First-principles data

defect chalcopyrite CdGa2Se4(100) surface, terminated by Se over Se and CdGa2, from the bulk band edges / r²SCAN+rVV10 / ionization energy: 6.78 eV
baddeleyite-type HfO2, Ca(Hf)–Vac(O) center / PBE0 / (0/-) acceptor level above the valence band: 4.68 eV / (-/2-) double acceptor level above the valence band: 5.32 eV
BaPtCl6 (space group C2/c), interstitial Cl, in equilibrium with the phases into which the crystal would decompose / r²SCAN+rVV10 with HSE06 band edges / formation energy E_f of the defect with charge +1 for a Fermi level at the top of the valence band: 0.43 eV / formation energy E_f of the defect with charge 0 for a Fermi level at the top of the valence band: 2.20 eV / formation energy E_f of the defect with charge -1 for a Fermi level at the top of the valence band: 4.34 eV
brownmillerite Sr2In2O5 (space group Ima2), neutral Sr vacancy, Sr-rich / r2SCAN meta-GGA / defect formation enthalpy ΔH_f: 7.58 eV
cubic Y2O3 (space group No. 206), Ge(Y)–Vac(Y) center / HSE06 hybrid DFT / metastable (-/2-) double acceptor level above the valence band: 1.53 eV / metastable (-/2-) double acceptor level below the conduction band: 4.13 eV / metastable (2-/3-) triple acceptor level above the valence band: 4.81 eV / metastable (2-/3-) triple acceptor level below the conduction band: 0.85 eV
Y4N3 (space group R-3m), (0001) surface, ending in Y over N / r²SCAN+rVV10 / workfunction: 4.40 eV
Rb3Cu2Cl7(001) surface (space group No. 68), terminated by 2 Cl over Rb3Cu2Cl3 / r²SCAN+rVV10 / Δz of surface Cl (positive away from the slab center): -0.03 Å
SrAg2MnV2O8(001) surface (space group No. 15), terminated by half a layer of SrO2 over V, from the bulk band edges / HSE06 hybrid DFT / CBM depth below vacuum: 2.31 eV